First-principles data

tetragonal NiAgCu₅ [I4mm, #107]
functional: PBEsol
density of states within about 0.2 eV of the Fermi energy: 0.434 states/eV per atom
shear modulus (VRH average): 53.12 GPa
aggregate Young's modulus Y (VRH): 143.9 GPa
elastic stiffness coefficient c11: 248.0 GPa
elastic stiffness coefficient c12: 98.11 GPa
elastic stiffness coefficient c13: 153.0 GPa

monoclinic Mg₂Cd₄Se₅Te [Cm, #8]
functional: HSE06
average volume per atom: 29.2 Å^3/atom

tetragonal K₃OBr [P4/mbm, #127]
functional: HSE06
length of lattice vector a: 7.363 Å
unit cell dimension c: 5.244 Å
crystallographic density D_x: 2.490 g cm⁻³
mean nearest-neighbour (NN) spacing: 2.797 Å
min. internuclear distance: 2.616 Å

rhombohedral ordered MoS₁.₅Se₀.₅ [R3m, #160]
functional: r2SCAN+D3(BJ)
length of lattice vector a: 3.203 Å
unit cell dimension c: 74.81 Å